According to r²SCAN+rVV10, monoclinic Y₄Te₂SeS (P2/m, #10) has a zz component of the Se electric-field-gradient tensor in its principal axis system of -2.13 ×10²¹ V/m², an asymmetry parameter η of the Se EFG tensor of 0.55, a zz component of the S electric-field-gradient tensor in its principal axis system of -0.61 ×10²¹ V/m², an asymmetry parameter η of the S EFG tensor of 0.20, an absolute value of eQV_zz/h at the sulfur nucleus of 1.02 MHz and a highest nuclear quadrupole resonance frequency of sulfur of 0.513 MHz.
At the r²SCAN+rVV10 level, monoclinic Rb₃Sr₂PaTe₆ (C2/m, #12) shows a zz component of the Sr electric-field-gradient tensor in its principal axis system of 1.17 ×10²¹ V/m², an asymmetry parameter η of the Sr EFG tensor of 0.26, an absolute value of eQV_zz/h at the strontium nucleus of 8.62 MHz, a highest nuclear quadrupole resonance frequency of strontium of 1.43 MHz, a zz component of the Pa electric-field-gradient tensor in its principal axis system of 0.41 ×10²¹ V/m² and an asymmetry parameter η of the Pa EFG tensor of 0.58.
According to DFT-r2SCAN, LaAuO2 (P63/mmc) has a zz component of the La electric-field-gradient tensor in its principal axis system of 27.2 ×10²¹ V/m², an asymmetry parameter η of the La EFG tensor of 0.00, an absolute value of eQV_zz/h at the lanthanum nucleus of 136 MHz, a highest nuclear quadrupole resonance frequency of lanthanum of 29.1 MHz, a zz component of the O electric-field-gradient tensor in its principal axis system of 9.44 ×10²¹ V/m² and an asymmetry parameter η of the O EFG tensor of 0.00.
According to r²SCAN+rVV10, VTe4Br (C2/c) has a zz component of the V electric-field-gradient tensor in its principal axis system of 3.99 ×10²¹ V/m², an asymmetry parameter η of the V EFG tensor of 0.29, an absolute value of eQV_zz/h at the vanadium nucleus of 5.02 MHz, a highest nuclear quadrupole resonance frequency of vanadium of 1.07 MHz, a zz component of the Br electric-field-gradient tensor in its principal axis system of -18.3 ×10²¹ V/m² and an asymmetry parameter η of the Br EFG tensor of 0.03.
According to DFT-r2SCAN, Ba6SrPt (C2/m) has a zz component of the Sr electric-field-gradient tensor in its principal axis system of -1.58 ×10²¹ V/m², an asymmetry parameter η of the Sr EFG tensor of 0.75, an absolute value of eQV_zz/h at the strontium nucleus of 11.7 MHz and a highest nuclear quadrupole resonance frequency of strontium of 1.85 MHz.
At the DFT-r2SCAN level, Mg2BiN (R-3m) shows a zz component of the Mg electric-field-gradient tensor in its principal axis system of 1.78 ×10²¹ V/m², an asymmetry parameter η of the Mg EFG tensor of 0.00, an absolute value of eQV_zz/h at the magnesium nucleus of 8.55 MHz, a highest nuclear quadrupole resonance frequency of magnesium of 2.56 MHz, a zz component of the Bi electric-field-gradient tensor in its principal axis system of -113 ×10²¹ V/m² and an asymmetry parameter η of the Bi EFG tensor of 0.00.
According to DFT-r2SCAN, trigonal Fr₂LiMnH₆ (P-3m1, #164) has a zz component of the Fr electric-field-gradient tensor in its principal axis system of 15.0 ×10²¹ V/m², an asymmetry parameter η of the Fr EFG tensor of 0.00, a zz component of the Li electric-field-gradient tensor in its principal axis system of -0.33 ×10²¹ V/m², an asymmetry parameter η of the Li EFG tensor of 0.00, an absolute value of eQV_zz/h at the lithium nucleus of 0.321 MHz and a highest nuclear quadrupole resonance frequency of lithium of 0.161 MHz.
At the r²SCAN+U+rVV10 level, LiCr3Cl8 (R-3m) shows a zz component of the Li electric-field-gradient tensor in its principal axis system of 0.01 ×10²¹ V/m², a zz component of the Cr electric-field-gradient tensor in its principal axis system of -5.42 ×10²¹ V/m², an asymmetry parameter η of the Cr EFG tensor of 0.03, an absolute value of eQV_zz/h at the chromium nucleus of 19.7 MHz and a highest nuclear quadrupole resonance frequency of chromium of 9.83 MHz.
According to DFT-r2SCAN, orthorhombic Rb₂TeOF₄ (Cmcm, #63) has a zz component of the F electric-field-gradient tensor in its principal axis system of 8.93 ×10²¹ V/m² and an asymmetry parameter η of the F EFG tensor of 0.33.
According to DFT-r2SCAN, tetragonal SrCaMgZn (P4mm, #99) has a zz component of the Zn electric-field-gradient tensor in its principal axis system of -0.41 ×10²¹ V/m², an asymmetry parameter η of the Zn EFG tensor of 0.00, an absolute value of eQV_zz/h at the zinc nucleus of 1.20 MHz and a highest nuclear quadrupole resonance frequency of zinc of 0.361 MHz.
According to DFT-r2SCAN, rhombohedral RhCu (R-3m, #166) has a zz component of the Rh electric-field-gradient tensor in its principal axis system of -3.24 ×10²¹ V/m², an asymmetry parameter η of the Rh EFG tensor of 0.00, a zz component of the Cu electric-field-gradient tensor in its principal axis system of -0.69 ×10²¹ V/m², an asymmetry parameter η of the Cu EFG tensor of 0.00, an absolute value of eQV_zz/h at the copper nucleus of 3.70 MHz and a highest nuclear quadrupole resonance frequency of copper of 1.85 MHz.
At the DFT-r2SCAN level, orthorhombic Ti₂Pd₂Sn (Cmcm, #63) shows a zz component of the Sn electric-field-gradient tensor in its principal axis system of -8.37 ×10²¹ V/m² and an asymmetry parameter η of the Sn EFG tensor of 0.69.
According to DFT-r2SCAN, FePd6Pt3 (P21/m) has a zz component of the Fe electric-field-gradient tensor in its principal axis system of -0.98 ×10²¹ V/m² and an asymmetry parameter η of the Fe EFG tensor of 0.37.
According to DFT-r2SCAN, InGeTaO6 (P-31c) has a zz component of the In electric-field-gradient tensor in its principal axis system of -0.23 ×10²¹ V/m², an asymmetry parameter η of the In EFG tensor of 0.00, an absolute value of eQV_zz/h at the indium nucleus of 4.29 MHz, a highest nuclear quadrupole resonance frequency of indium of 0.715 MHz, a zz component of the Ge electric-field-gradient tensor in its principal axis system of 0.44 ×10²¹ V/m² and an asymmetry parameter η of the Ge EFG tensor of 0.00.
At the r²SCAN+rVV10 level, C8H12NO5PS2 (P21/m) shows a zz component of the P electric-field-gradient tensor in its principal axis system of -4.50 ×10²¹ V/m², an asymmetry parameter η of the P EFG tensor of 0.85, a zz component of the N electric-field-gradient tensor in its principal axis system of -8.59 ×10²¹ V/m², an asymmetry parameter η of the N EFG tensor of 0.41, an absolute value of eQV_zz/h at the nitrogen nucleus of 4.25 MHz and a highest nuclear quadrupole resonance frequency of nitrogen of 3.62 MHz.
At the r²SCAN+rVV10 level, La6SbP2S3 (C2/m) shows a zz component of the Sb electric-field-gradient tensor in its principal axis system of -1.39 ×10²¹ V/m², an asymmetry parameter η of the Sb EFG tensor of 0.99, an absolute value of eQV_zz/h at the antimony nucleus of 18.2 MHz, a highest nuclear quadrupole resonance frequency of antimony of 4.83 MHz, a zz component of the P electric-field-gradient tensor in its principal axis system of 0.53 ×10²¹ V/m² and an asymmetry parameter η of the P EFG tensor of 0.03.